Calculated properties

compound & space group & system & functional & remark & result \\
\hline
Cr1 Gd1 O4 & I4₁/amd, no. 141 & (110) surface, t_film = 5.1 Å & PBEsol+SOC & - & surface energy σ 0.72 J m⁻² \\
Al1 Bi2 Se4 & Pbam, no. 55 & - & SG4 & - & electronic density of states near the Fermi level (within about 0.4 eV) 0.348 states/eV per atom \\
Co3 Ni3 Pt1 & P6₃/m, no. 176 & (101̄0) surface, t_film = 11.5 Å & PBEsol & - & electronic density of states near the Fermi level (within about 0.2 eV) 1.263 states/eV per atom; spin polarisation near the Fermi level -72.82 %; maximum local spin moment 1.983 Bohr magnetons \\
Bi1 Co1 Cu1 In1 & Pmc2₁, no. 26 & - & PBEsol & without LO-TO splitting & highest Γ-point phonon frequency 218 cm⁻¹ \\
As1 Li3 & P6₃/mmc, no. 194 & (0001) surface, t_film = 3.9 Å & TASK & - & electron affinity (EA) 0.46 eV \\
Ru2Ni3Al3Si2 & Amm2 & - & PBEsol & - & compression modulus 207 GPa \\
Ca3 Mg2 Zn2 & - & (100) slab, thickness t ≈ 11 Å (ordered-cell indices), In substitution at the outermost Mg sites & HSE06 & - & electronic density of states near the Fermi level (within about 0.2 eV) 0.677 states/eV per atom \\
Cu6 Mg1 O8 & Fm3̄m, no. 225 & neutral native magnesium interstitial, supercell size: 30 atoms & mBEEF & - & electronic density of states near the Fermi level (within about 0.4 eV) 0.399 states/eV per atom \\
Ga3PSb2 & R3 & - & r2SCAN & - & a-axis lattice constant 7.203 angstrom; unit-cell edge length c 20.61 angstrom \\
Ag1 Pd7 & Fm3̄m, no. 225 & neutral silver vacancy defect, 32-atom supercell, Ag-rich conditions & r2SCAN & doubtful & formation energy 1.23 eV \\
Co2 Y6 Zn1 & Immm, no. 71 & yttrium-site tantalum (13-fold site), 1/24 substitution & r2SCAN & - & electronic density of states near the Fermi level (within about 0.4 eV) 0.939 states/eV per atom \\
Ca2SF2 & I4/mmm & - & r2SCAN & - & calculated E_gap 3.75 eV \\